formula; case; theory; remark; result
t-phase Hf0.5Zr0.5O2 (P42/nmc) with 9.38% Cd (cation-site basis) and 4.69% compensating O vacancies (O-site basis); fully relaxed, single Zr15Hf14Cd3O61 SQS; r2SCAN+rVV10; "the tetragonal cell is distorted, and is tetragonal only on average; the cell is held, and may deform if free"; effective polar vibrational mode frequency 226 cm⁻¹
tetragonal (P42/nmc) Hf0.5Zr0.5O2 with Ge on 6.25% of the cation sites and uncompensated vacancies on 3.12% of the O sites; stress-free, one quasi-random Hf15Zr15Ge2O62 cell; r2SCAN+rVV10; the cell is held, and may deform if free; effective polar vibrational mode frequency 221 cm⁻¹
t-phase HfO2 (P42/nmc) with 12.5% Tm (cation-site basis) and 3.12% compensating O vacancies (O-site basis); fully relaxed, single Hf28Tm4O62 SQS; r2SCAN+rVV10; "the tetragonal cell is distorted, and is tetragonal only on average; the cell is held, and may deform if free; the atoms moved further after the cell was relaxed, which leaves some stress; nearer to cubic than to tetragonal"; effective polar vibrational mode frequency 266 cm⁻¹
tetragonal (P42/nmc) Hf0.5Zr0.5O2 with Sr on 9.38% of the cation sites and compensating vacancies on 4.69% of the O sites; stress-free, one quasi-random Zr15Hf14Sr3O61 cell; r2SCAN+rVV10; "the tetragonal cell is distorted, and is tetragonal only on average; the cell is held, and may deform if free; nearer to cubic than to tetragonal"; effective polar vibrational mode frequency 215 cm⁻¹
Na-Ga co-doped wurtzite ZnO with 25% Na and 25% Ga on the cation sites; fully relaxed, single Zn24Na12Ga12O48 SQS; r2SCAN+rVV10; the gap is narrow, which makes responses unsure; "effective polar-mode frequency perpendicular to the c-axis 353 cm⁻¹; effective polar phonon frequency along the c axis 354 cm⁻¹"
tetragonal (P42/nmc) Hf0.5Zr0.5O2 co-doped with Al on 6.25% and Sc on 6.25% of the cation sites, with compensating vacancies on 3.12% of the O sites; fully relaxed, single Hf14Zr14Al2Sc2O62 SQS; r2SCAN+rVV10; "the tetragonal cell is distorted, and is tetragonal only on average; the cell is held, and may deform if free"; effective polar vibrational mode frequency 216 cm⁻¹
tetragonal Hf0.5Zr0.5O2:Si (P42/nmc, Si at 6.25% of cations); fully relaxed, single Hf15Zr15Si2O64 SQS; r2SCAN+rVV10; "the tetragonal cell is distorted, and is tetragonal only on average; the cell is held, and may deform if free"; effective polar vibrational mode frequency 189 cm⁻¹
Pca2₁ ZrO2 with La on 12.5% and Nb on 12.5% of the cation sites; fully relaxed, single Zr24La4Nb4O64 SQS; r2SCAN+rVV10; "the polar phase is strongly distorted; the cell is held, and may deform if free"; effective polar vibrational mode frequency 181 cm⁻¹
polar orthorhombic (space group No. 29) ZrO2 with La on 6.25% of cation sites, compensating V_O on 1.56% and uncompensated V_O on 1.56% of O sites; fully relaxed, single Zr30La2O62 SQS; r2SCAN+rVV10; the gap is narrow, which makes responses unsure; effective polar vibrational mode frequency 293 cm⁻¹
tetragonal (P42/nmc) HfO2 co-doped with Y on 12.5% and Si on 6.25% of the cation sites, with compensating vacancies on 3.12% of the O sites; fully relaxed, single Hf26Y4Si2O62 SQS; r2SCAN+rVV10; "the tetragonal cell is distorted, and is tetragonal only on average; the cell is held, and may deform if free"; effective polar vibrational mode frequency 227 cm⁻¹
Si-doped t-HfO2 (P42/nmc) at 6.25% of cation sites, with dopants filling successive neighbouring cation planes perpendicular to the polar-phase c axis; σ = 0, Hf30Si2O64 supercell; r2SCAN+rVV10; "the tetragonal cell is distorted, and is tetragonal only on average; the cell is held, and may deform if free"; effective polar vibrational mode frequency 214 cm⁻¹
tetragonal (P42/nmc) Hf0.5Zr0.5O2 with Ge on 6.25% of the cation sites and Ti on 6.25% of the cation sites; stress-free, one quasi-random Hf14Zr14Ge2Ti2O64 cell; r2SCAN+rVV10; the cell is held, and may deform if free; effective polar vibrational mode frequency 200 cm⁻¹
wurtzite-structure ZnO with 12.5% cation-site occupancy by lanthanum and 6.25% charge-compensating metal-site vacancies; fully relaxed, single Zn39La6O48 SQS; r2SCAN+rVV10; the cell is held, and may deform if free; "effective polar-mode frequency perpendicular to the c-axis 287 cm⁻¹; effective polar phonon frequency along the c axis 308 cm⁻¹"
Mg-V co-doped wurtzite AlN with 25% Mg and 12.5% V on the cation sites; fully relaxed, single Al30Mg12V6N48 SQS; r2SCAN+rVV10; the gap is narrow, which makes responses unsure; "effective polar-mode frequency perpendicular to the c-axis 597 cm⁻¹; effective polar phonon frequency along the c axis 531 cm⁻¹"
tetragonal HfO2:Ti (P42/nmc, Ti at 12.5% of cations); fully relaxed, single Hf28Ti4O64 SQS; r2SCAN+rVV10; "the tetragonal cell is distorted, and is tetragonal only on average; the cell is held, and may deform if free; the atoms moved further after the cell was relaxed, which leaves some stress"; effective polar vibrational mode frequency 196 cm⁻¹
Ga-doped m-Hf0.5Zr0.5O2 (P21/c), 18.8 cat% Ga, with 4.69% compensating O vacancies; fully relaxed, single Hf13Zr13Ga6O61 SQS; r2SCAN+rVV10; the cell is held, and may deform if free; effective polar vibrational mode frequency 309 cm⁻¹
t-phase HfO2 (P42/nmc) with 12.5% Tb (cation-site basis) and 3.12% compensating O vacancies (O-site basis); fully relaxed, single Hf28Tb4O62 SQS; r2SCAN+rVV10; "the tetragonal cell is distorted, and is tetragonal only on average; the cell is held, and may deform if free"; effective polar vibrational mode frequency 222 cm⁻¹
tetragonal (P42/nmc) ZrO2 with Se on 6.25% of the anion sites; σ = 0, Zr32O60Se4 supercell; r2SCAN+rVV10; "the tetragonal cell is distorted, and is tetragonal only on average; the cell is held, and may deform if free"; effective polar vibrational mode frequency 240 cm⁻¹